Computed values

Os2B3 [P63/mmc]; r²SCAN; volume: 10 Å³/atom
MgLa2ZrO6 [R-3]; HSE; volume: 13 Å³/atom